First-principles data

Within DFT (r2SCAN), an O atom (bonded to 2 In, 1 Ga and 1 Zn at 1.86 to 2.27 Å) in amorphous phase of In-Ga-Zn-O with 4:2:3 cation stoichiometry (pristine, quenched model 1) (remark: such values missed their lab check; a learned potential made the glass) is found to have a ¹⁷O NMR quadrupolar coupling parameter C_Q of 3.14 MHz and an EFG tensor asymmetry of 0.87.

An O atom (bonded to 1 In and 2 Ga; 2.57 Å from the defect) at an O vacancy (charge +2; the missing O was bonded to 3 In; nearest metals In at 2.3 Å, In at 2.5 Å, In at 2.7 Å, Ga at 3.2 Å and Ga at 3.6 Å) in low-density amorphous structure of InGaZnO4 at 4.75 grams per cubic centimetre was studied in DFT (r2SCAN) (remark: such values missed their lab check; a learned potential made the glass), where its ¹⁷O NMR quadrupolar coupling parameter C_Q equals 5.58 MHz and its EFG tensor asymmetry equals 0.27.

Within r²SCAN with semicore states, an O atom (bonded to 2 In and 2 Ga at 1.91 to 2.19 Å) in indium gallium oxide (amorphous, 2 In per 1 Ga) (pristine, quenched model 1) (remark: such values missed their lab check; a learned potential made the glass) is found to have a ¹⁷O NMR quadrupolar coupling parameter C_Q of 3.29 MHz.

Within DFT (r2SCAN), an O atom (bonded to 1 In, 1 Ga and 1 Zn; 3.50 Å from the defect) at interstitial H (charge +1; as a hydroxyl; nearest metals In at 2.3 Å, In at 2.6 Å, In at 2.7 Å, In at 2.7 Å and Ga at 3.0 Å) in amorphous In-Ga-Zn oxide (In:Ga:Zn = 2:2:1) (remark: such values missed their lab check; a learned potential made the glass; includes a lasting rearrangement of the glass) is found to have a ¹⁷O NMR quadrupolar coupling parameter C_Q of 5.91 MHz and an EFG tensor asymmetry of 0.43.

An O atom (bonded to 1 In and 2 Ga; to 1 In and 3 Ga without the defect; 2.55 Å from the defect) at interstitial H (charge -1; as H on metal; nearest metals Zn at 1.6 Å, Ga at 1.8 Å, In at 3.1 Å, Ga at 3.2 Å and Ga at 3.2 Å) in amorphous In-Ga-Zn oxide (In:Ga:Zn = 1:2:1) was studied in LAK on r²SCAN geometries (remark: such values missed their lab check; a learned potential made the glass; usually not the lowest form at this charge), where its ¹⁷O NMR quadrupolar coupling parameter C_Q equals 4.16 MHz.

Within HSE06 on r²SCAN geometries, an O atom (bonded to 2 In, 1 Ga and 1 Zn; to 1 In, 1 Ga and 1 Zn without the defect; 3.27 Å from the defect) at interstitial H (charge -1; as a hydroxyl; nearest metals Zn at 2.5 Å, In at 2.8 Å, In at 2.8 Å, Ga at 3.0 Å and Ga at 3.1 Å) in amorphous In-Ga-Zn oxide (In:Ga:Zn = 4:1:1) (remark: such values missed their lab check; a learned potential made the glass; it may ionize in a larger cell; metals trap two of the electrons, and in HSE06 such forms are almost never as stable as charge +1) is found to have a ¹⁷O NMR quadrupolar coupling parameter C_Q of -4.11 MHz.

An O atom (bonded to 1 In and 3 Zn; 2.99 Å from the defect) at an O vacancy (charge +2; the missing O was bonded to 1 Ga and 3 Zn; nearest metals Ga at 2.1 Å, Zn at 2.2 Å, Zn at 2.3 Å, Zn at 2.7 Å and Zn at 3.2 Å) in amorphous phase of In-Ga-Zn-O with 2:1:2 cation stoichiometry was studied in LAK on r²SCAN geometries (remark: such values missed their lab check; a learned potential made the glass; includes a lasting rearrangement of the glass), where its ¹⁷O NMR quadrupolar coupling parameter C_Q equals -1.06 MHz.

Within DFT (r2SCAN), an O atom (bonded to 3 In; to 4 In without the defect; 3.23 Å from the defect) at interstitial H (charge +1; as a hydroxyl; nearest metals Zn at 2.2 Å, In at 2.5 Å, In at 2.5 Å, Zn at 2.7 Å and In at 2.8 Å) in indium zinc oxide (amorphous, 5 In per 1 Zn) (remark: such values missed their lab check; a learned potential made the glass) is found to have a ¹⁷O NMR quadrupolar coupling parameter C_Q of 5.22 MHz and an EFG tensor asymmetry of 0.33.

Within DFT (r2SCAN), an O atom (bonded to 3 In and 1 Zn; 3.18 Å from the defect) at an O vacancy (charge +2; the missing O was bonded to 1 In, 1 Ga and 2 Zn; nearest metals In at 2.2 Å, Zn at 2.6 Å, Zn at 2.8 Å, Ga at 2.9 Å and Zn at 3.0 Å) in amorphous In-Ga-Zn oxide (In:Ga:Zn = 5:1:6) (remark: such values missed their lab check; a learned potential made the glass; the structure isn't a minimum in HSE06) is found to have a ¹⁷O NMR quadrupolar coupling parameter C_Q of -2.64 MHz and an EFG tensor asymmetry of 0.77.

An O atom (bonded to 3 In and 1 Zn; 2.80 Å from the defect) at interstitial H (charge -1; as H on metal; nearest metals In at 1.7 Å, In at 1.9 Å, In at 2.7 Å, In at 2.8 Å and In at 3.4 Å) in indium zinc oxide (amorphous, 1 In per 1 Zn) was studied in LAK on r²SCAN geometries (remark: such values missed their lab check; a learned potential made the glass; usually not the lowest form at this charge), where its ¹⁷O NMR quadrupolar coupling parameter C_Q equals 2.41 MHz.

Within LAK on r²SCAN geometries, an O atom (bonded to 4 In; 2.49 Å from the defect) at interstitial H (charge -1; as H on metal; nearest metals In at 1.8 Å, In at 1.9 Å, Ga at 3.1 Å, In at 3.2 Å and In at 3.4 Å) in amorphous In-Ga oxide (In:Ga = 3:1) (remark: such values missed their lab check; a learned potential made the glass; usually not the lowest form at this charge; includes a lasting rearrangement of the glass) is found to have a ¹⁷O NMR quadrupolar coupling parameter C_Q of -2.90 MHz.

Within LAK on r²SCAN geometries, an O atom (bonded to 1 In and 3 Zn at 1.95 to 2.21 Å) in amorphous In-Zn oxide (In:Zn = 1:2) (defect-free, quenched sample 2) (remark: such values missed their lab check; a learned potential made the glass) is found to have a ¹⁷O NMR quadrupolar coupling parameter C_Q of -2.67 MHz.